CsInBr3 (space group P-1), (010) surface, 22.5 Å film | TPSS | E_vac − E_VBM: 5.87 eV
Cd4Zn3S4Se3 (space group R3m), neutral Zn interstitial, 42-atom cell, from the pure elements | LDA (remark: doubtful: it includes the strain energy of another functional's geometry) | energy of formation: 2.16 eV
monoclinic Ba2Mg2ScBi4 (space group No. 12) | r2SCAN | shortest interatomic contact: 2.868 angstrom
monoclinic SrZrO3(110) surface (space group No. 15), 11.1 Å thick film | PBEsol | E_vac − E_VBM: 4.69 eV
monoclinic CoVO4(001) surface (space group No. 12), 17.8 Å thick film | r²SCAN+rVV10 (remark: doubtful: it includes the strain energy of another functional's geometry) | surface energy γ: 1.22 J m⁻²
rhombohedral TiTa2Ru4Al(11-20) surface (space group No. 166), 10.9 Å thick film | r²SCAN+SOC | work function φ: 4.68 eV
tetragonal Zr2MnIr2CuAl2 (space group No. 115), silver on the iridium site (site 1 of 2), site fraction 1/8 | vdW-DF-cx | density of states within about 0.4 eV of the Fermi energy: 0.549 states/eV per atom
monoclinic Ca4MnHgO6 (space group No. 12) | r2SCAN (remark: doubtful: the cell is unstable against strain in DFT) | bulk modulus B: 123 GPa
tetragonal CrFe2Rh (space group No. 139) | PET-OMat-S (machine-learned potential) (remark: without LO-TO splitting) | highest phonon wavenumber at q = 0 (without LO–TO splitting): 242 cm-1
tetragonal BaPd4SnP2 (space group No. 123), neutral barium vacancy, 32 atoms per supercell | MS0 | density of states within about 0.4 eV of the Fermi energy: 0.557 states/eV per atom
monoclinic Ag2GaAl6 (space group No. 12), neutral oxygen interstitial, 27 atoms per supercell | PBEsol (remark: doubtful) | density of states within about 0.4 eV of the Fermi energy: 0.376 states/eV per atom
monoclinic IrCo5(010) surface (space group No. 8), 6.4 Å thick film | PBEsol | computed energy gap: 0.00 eV
cubic IrIn2 (space group No. 225) | HSE06 | density of states within about 0.4 eV of the Fermi energy: 0.418 states/eV per atom | G_VRH: 38.04 GPa | isotropic Young's modulus in the Voigt–Reuss–Hill (VRH) scheme: 103.1 GPa | stiffness matrix element C11: 169.1 GPa | stiffness matrix element C12: 94.21 GPa | stiffness matrix element C44: 38.45 GPa
cubic YPo(001) surface (space group No. 225), 6.2 Å thick film | LDA | work function φ: 3.56 eV
trigonal Co5Ni3Ag2 (space group No. 156) | rMS-RPBEl | density of states within about 0.4 eV of the Fermi energy: 0.788 states/eV per atom | electron spin polarization in an energy window around E_F: -61.35 % | largest atomic spin magnetic moment: 1.902 μ_B
tetragonal TiRh2Si (space group No. 139) | TM | computed energy gap: 0.00 eV
RhAgTe4 (space group P2/m), Cu substituting for Ag, 1 in 4 | r2SCAN | substitution energy E_sub: -0.09 eV
Pd2In3 (space group P-3m1), Sb substituting for In (11-fold site), 1 in 18 | r2SCAN | a-axis length: 4.566 angstrom | c-axis lattice parameter: 5.558 angstrom | average distance from the impurity site to the 11 nearest atoms: 3.049 angstrom | volumetric strain based on volume per atom: 0.579 %
tetragonal MgInAl(100) surface (space group No. 129), 10.8 Å thick film | HSE06 | density of states within about 0.2 eV of the Fermi energy: 0.453 states/eV per atom
tetragonal ScIn (space group No. 123), hafnium on the scandium site, site fraction 1/16 | r²SCAN+rVV10 | substitution energy E_sub: 0.76 eV
rhombohedral Y3C(11-20) surface (space group No. 166), 3.5 Å thick film | r²SCAN+SOC | surface energy γ: 1.06 J m⁻²
trigonal Hf2W10Mo9C21 (space group No. 157), short dopant–dopant distance | r2SCAN | a-axis length: 5.086 angstrom | c-axis lattice parameter: 19.85 angstrom | shortest Hf–Hf distance: 2.895 angstrom
tetragonal Mn5ZnGa4 (space group No. 123) | r2SCAN | electron spin polarization in an energy window around E_F: -32.44 % | largest atomic spin magnetic moment: 3.346 μ_B
hexagonal NiCl2 (space group No. 186), ultrathin sheet, 3 monolayers | LDA (remark: doubtful) | CBM effective mass: 0.98 m_0